First-principles data

When an ultrathin sheet of Cr4O4BrCl3 is calculated with MACE-MPA-0 (machine-learned potential), the energy of mixing from CrOBr and CrOCl as such sheets is 0.393 meV/atom. We ran PBE+U on an ultrathin sheet of Cr4O4Br3Cl (remark: doubtful: it includes the strain energy of another functional's geometry) and found that its energy of mixing from CrOBr and CrOCl as such sheets is -0.631 meV/atom.